DFT results

formula; symmetry; functional; result
Bi4Au3Nd3; I-43d; r2SCAN+rVV10; "average net Bader charge per Nd atom 1.61 e; average net Bader charge per Au atom -1.10 e; average net Bader charge per Bi atom -0.38 e"
C9H16O3; P21; r2SCAN+rVV10; "average net Bader charge per C atom 0.29 e; average net Bader charge per H atom 0.06 e; average net Bader charge per O atom -1.19 e"
Ag2Al; Cm; r2SCAN; "average net Bader charge per Ag atom -0.45 e; average net Bader charge per Al atom 0.91 e"
Au2Se; P4/nmm; r2SCAN+rVV10; "average net Bader charge per Au atom 0.05 e; average net Bader charge per Se atom -0.11 e"
CsRbIn2I8; R-3; r2SCAN+rVV10; "average net Bader charge per Cs atom 0.86 e; average net Bader charge per Rb atom 0.84 e; average net Bader charge per In atom 1.15 e; average net Bader charge per I atom -0.50 e"
mitrofanovite Pt3Te4; R-3m; r2SCAN+rVV10; "average net Bader charge per Pt atom -0.40 e; average net Bader charge per Te atom 0.30 e"
Ni6CoTa; P4/mmm; r2SCAN; "average net Bader charge per Ta atom 1.34 e; average net Bader charge per Co atom 0.30 e; average net Bader charge per Ni atom -0.27 e"
Al4Ga3AuCa2; P-4m2; r2SCAN; "average net Bader charge per Ca atom 1.39 e; average net Bader charge per Au atom -2.16 e; average net Bader charge per Ga atom -1.83 e; average net Bader charge per Al atom 1.21 e"
TmRh2Si2; I4/mmm; r2SCAN; "average net Bader charge per Tm atom 1.72 e; average net Bader charge per Rh atom -1.11 e; average net Bader charge per Si atom 0.25 e"
Cr2Na2SiSe6; C2/m; r2SCAN; "average net Bader charge per Na atom 0.86 e; average net Bader charge per Cr atom 1.27 e; average net Bader charge per Si atom 1.82 e; average net Bader charge per Se atom -1.01 e"
C5H5O3N; P-1; r2SCAN+rVV10; "average net Bader charge per C atom 0.55 e; average net Bader charge per H atom 0.21 e; average net Bader charge per O atom -1.08 e; average net Bader charge per N atom -0.55 e"
TiInMnTe3; P21/m; r2SCAN+rVV10; "average net Bader charge per Mn atom 0.81 e; average net Bader charge per In atom 0.57 e; average net Bader charge per Ti atom 1.42 e; average net Bader charge per Te atom -0.93 e"
Cs2Sb2Se5; P-1; r2SCAN+rVV10; "average net Bader charge per Cs atom 0.80 e; average net Bader charge per Sb atom 0.90 e; average net Bader charge per Se atom -0.68 e"
Dy4Ir7Ge6; Im-3m; r2SCAN; "average net Bader charge per Dy atom 1.70 e; average net Bader charge per Ir atom -0.96 e; average net Bader charge per Ge atom -0.01 e"
Ni2SrSb2; P4/nmm; r2SCAN; "average net Bader charge per Sr atom 1.39 e; average net Bader charge per Ni atom -0.34 e; average net Bader charge per Sb atom -0.35 e"
C3H5NS2; P-1; r2SCAN+rVV10; "average net Bader charge per C atom 0.14 e; average net Bader charge per H atom 0.15 e; average net Bader charge per N atom -1.29 e; average net Bader charge per S atom 0.06 e"
Mn2Si; Pnma; r2SCAN; "average net Bader charge per Mn atom 0.29 e; average net Bader charge per Si atom -0.58 e"
Nb2RbPS10; Pc; r2SCAN; "average net Bader charge per Rb atom 0.88 e; average net Bader charge per Nb atom 1.72 e; average net Bader charge per P atom 1.71 e; average net Bader charge per S atom -0.60 e"
AsP2BrO8; C2/m; r2SCAN; "average net Bader charge per As atom 3.10 e; average net Bader charge per P atom 3.90 e; average net Bader charge per Br atom 0.52 e; average net Bader charge per O atom -1.43 e"
Zn3Pt2RhY3; P-62m; r2SCAN; "average net Bader charge per Y atom 1.73 e; average net Bader charge per Rh atom -1.32 e; average net Bader charge per Pt atom -1.86 e; average net Bader charge per Zn atom -0.05 e"
Cu6GeMoS8; P63mc; r2SCAN; "average net Bader charge per Cu atom 0.55 e; average net Bader charge per Ge atom 1.36 e; average net Bader charge per Mo atom 1.36 e; average net Bader charge per S atom -0.75 e"
ThBa2O4; Pbam; r2SCAN; "average net Bader charge per Ba atom 1.53 e; average net Bader charge per Th atom 2.66 e; average net Bader charge per O atom -1.43 e"
hP12-WB2; P63/mmc; r2SCAN; "average net Bader charge per W atom 1.06 e; average net Bader charge per B atom -0.53 e"
La2Ga3; Cmcm; r2SCAN; "average net Bader charge per La atom 1.37 e; average net Bader charge per Ga atom -0.91 e"
YMoGe3; P63/mmc; r2SCAN; "average net Bader charge per Y atom 1.75 e; average net Bader charge per Mo atom 0.35 e; average net Bader charge per Ge atom -0.70 e"
RhGdSi3; I4mm; r2SCAN; "average net Bader charge per Gd atom 1.61 e; average net Bader charge per Rh atom -1.69 e; average net Bader charge per Si atom 0.03 e"
NbO-type WN; -; r2SCAN; "average net Bader charge per W atom 1.51 e; average net Bader charge per N atom -1.51 e"
rhombohedral perovskite GaLaO3; -; r2SCAN; "average net Bader charge per La atom 2.15 e; average net Bader charge per Ga atom 2.00 e; average net Bader charge per O atom -1.39 e"
Cu2HfSn; P63/mmc; r2SCAN; "average net Bader charge per Cu atom -0.64 e; average net Bader charge per Hf atom 1.60 e; average net Bader charge per Sn atom -0.32 e"
TiCrO3; P1; r2SCAN+U; "average net Bader charge per Cr atom 1.85 e; average net Bader charge per Ti atom 2.06 e; average net Bader charge per O atom -1.30 e"
DyPdGa; Pnma; r2SCAN; "average net Bader charge per Dy atom 1.58 e; average net Bader charge per Pd atom -1.32 e; average net Bader charge per Ga atom -0.25 e"
In; P4132; r2SCAN; average net Bader charge per In atom 0.00 e